compound, system, functional, remark, mean length of the stretching bonds [Å]
amorphous SiO2 with 4.1 OH per nm², "band of the Si-O stretch of OH bonded to Si (mixed with the Si-O stretch of O bonded to Hf and Si; the higher in wavenumber of 2 such; one mode per cell) at the reacting site after the step O-H* + O-HfBr3* → (O)2HfBr2* + HBr (earlier: HfBr4 binds at O-H and loses Br as HBr), 1.5 nm² cell", DFT-PBEsol, "one small patch, and a learned potential made the glass; the product may have lower forms", 1.607